ZrGeSiN4 (I212121) was studied in HSE06@PBE, where its calculated lowest direct band-gap energy E_dir equals 4.384 eV.